Computed values

crystal & symmetry & case & method & remark & result & observed \\
\hline
zincblende ZnS & F-43m, No. 216 & - & DFT (PBEsol) & - & density ρ 4.224 g/cc; mean nearest-neighbour distance 2.317 Å; lattice parameter a 5.351 Å; average distance from the S site to its 4 nearest neighbors 2.317 Å & density = 4.1 g/cm³ (sphalerite), a = 5.423 Å (sphalerite, contains 0.16 wt% Fe) \\
Hg2SSe & P-4m2 & -0.5% uniaxial strain along [001] & PET-MAD-S 1.6 (machine-learned potential) & without LO-TO splitting & ω$_{max}$(Γ) 217 cm-1 & - \\
orthorhombic ordered Ta$_{0.5}$Nb$_{0.5}$N & Imm2, No. 44 & - & DFT (PBEsol) & - & density of states within about 0.4 eV of the Fermi energy 0.093 states/eV per atom; total energy with respect to the P-6m2 configuration with 25% unlike-atom pairs 0.508 meV per atom & - \\
trigonal GeTiCSn & P3m1, No. 156 & same cell size and shape as GeSiCSn & DFT (r2SCAN) & - & mean nearest-neighbour distance 2.144 Å; Ti-site bond distance averaged over the first neighbor shell 1.971 Å & - \\
ThSb2 & P4/nmm & - & PET-OMat-S (machine-learned potential) & - & C$_{44}$ 19.18 GPa; ν$_{VRH}$ 0.326; speed of sound (longitudinal, polycrystalline) 3.536 km s⁻¹; transverse sound velocity v$_{t}$ of the polycrystalline aggregate 1.796 km s⁻¹; Debye characteristic temperature from elastic data 193.1 K & - \\
tetragonal NiPt$_{2}$Fe & P4/mmm, No. 123 & - & rSCAN & - & net magnetization 1.27 μB/atom & - \\
ZnIn2Se4 & I-4 & +2% biaxial strain in the (001) plane & PET-OMAD-S (machine-learned potential) & - & strain energy 2.929 meV per atom; direction-averaged in-plane stress σ$_{ip}$ (positive for tension) 0.867 GPa & - \\
rhombohedral TiBaO$_{3}$ & - & - & PBEsol+U & - & calculated band gap 2.33 eV & TiBaO3 (P4mm): band gap = 3.15 eV \\